{"formula": "a free-standing (101) film of 6 cation layers cut from tetragonal (P42/nmc) ZrO2", "case": "indexed on a 3.6 × 3.6 × 5.2 Å cell, with 2 H2O taken up on each face, doped with 2 Al for Zr and 1 O vacancy per 45 Å² cell, dopants in the outermost cation layer", "xc": "r2SCAN+rVV10", "remark": "not checked against measurements; includes a lasting rearrangement of the host", "solution energy (taking up corundum and giving off monoclinic ZrO2) [eV per Al]": 0.285}